1. *AlHI<sub>2</sub> → *AlI<sub>2</sub> + *H on the Al/Co-terminated CoAl(110) facet: optB88-vdW//rev-vdW-DF2 (remark: the same calculation in rev-vdW-DF2 missed its lab check; an adsorbate has partly split; only an estimate, as no saddle converged) activation energy from the adsorbed reactant 0.26 eV
2. cubic gallium arsenide, Cu<sub>Ga</sub> defect, charge -2, atom: As with 1 Cu at 2.36 Å and 3 Ga at 2.42 Å, 2.4 Å from the defect: HSE06 ΔSCF on r²SCAN geometries (remark: such values missed their lab check; one k-point can split like atoms by about 0.3 eV) E<sub>B</sub>(As 3d) − E<sub>B</sub>(As 3d, perfect crystal) -0.95 eV
3. initially clean monoclinic HfO<sub>2</sub>(-111) with 3.1 × 10¹⁴ O atoms per cm² replaced, each by 2 Cl atoms, surface unit cell of 1.31 nm²: rev-vdW-DF2//r²SCAN+rVV10 vacuum level offset between the modified and unmodified surfaces (modified minus unmodified), referenced to the bulk-like region of the slab 1.03 eV
4. silicon-I, Cl<sub>i</sub> defect, defects of charge +1 at 1×10²⁰ cm⁻³, 300 K, single-mode relaxation time approximation, no scattering by free electrons or holes: r²SCAN + T-matrix and Boltzmann transport (remark: this method missed its lab check on dopants that give free carriers; rough, as an atom is too loosely held to be harmonic) upper cutoff frequency for 50% of the cumulative phonon thermal conductivity 1.9 THz, MFP below which phonons contribute 50% of the lattice thermal conductivity 1000 nm
5. clean (001) surface of C54-TiSi<sub>2</sub>, reaction Ru(dmbd)(CO)3 → C9H9O3Ru* + H* (by C-H scission; Ru(dmbd)(CO)3 = tricarbonyl(2,3-dimethylbutadiene)ruthenium), 1.57 nm² surface unit cell: RPBE//r²SCAN+rVV10 (remark: r2SCAN+rVV10 missed its lab check on barriers; other bonds change too; the slab has a lower form) activation barrier from the adsorbed state 1.53 eV, E<sub>TS</sub> relative to the separated reactants 0.95 eV
6. CsCl-type NiAl(110) with an ordered adlayer of one H atom per primitive surface cell, 1×1 lateral periodicity: DFT (r2SCAN) (remark: the layer's order was imposed) avg. Ni-H bond length, deposit–substrate 1.71 angstrom
7. V_O near the a-HfO<sub>2</sub>/a-InGaZnO<sub>4</sub> interface, 2.4 Å deep in a-InGaZnO<sub>4</sub> from interface 1, bonded to 1 Ga, 2 In and 1 Zn, for E<sub>F</sub> at the valence band edge of a-InGaZnO<sub>4</sub> and O<sub>2</sub> molecules as the reservoir: hybrid DFT (HSE06) (remark: one site in one model; includes a wider rearrangement of the stack; not checked against measurements) formation energy of the +1 charge state 0.82 eV, formation energy of the 0 charge state 3.21 eV
8. Cu2O(100) with 5.6 bridging OH per nm² (a model of copper's native oxide), reaction O-H* + MoCl5 → O-MoCl4* + HCl at a full inhibitor layer of butanethiol (bound by BuSH + OH* → C4H9S* + H2O; 5.6 per nm²), less one molecule per cell,, 1.43 nm² cell: HSE06-D3(BJ)//r²SCAN+rVV10 (remark: not checked against measurements; its electronic state is in doubt) E<sub>TS</sub> relative to the separated reactants -0.38 eV, activation barrier from the adsorbed state 1.24 eV, increase in TS energy caused by the inhibitor, relative to the uninhibited surface, each at its best site 1.63 eV, reaction energy before product desorption, relative to the separated reactants -0.69 eV